Simulation summary

r2SCAN+rVV10 gives a freestanding ZrO₂ membrane with (210) faces and 8 cation layers, derived from the antipolar orthorhombic Pbca polymorph (reference cell for hkl: 10.1 × 5.3 × 5.1 Å, adsorbate loading per face: 6 H₂O per 74 Å²) (remark: the same calculation in HSE06 missed its lab check; sensitive to the arrangement of H; the k-mesh can miss a band edge) an ionisation potential from the bulk valence band maximum averaged over the two faces of 6.42 eV.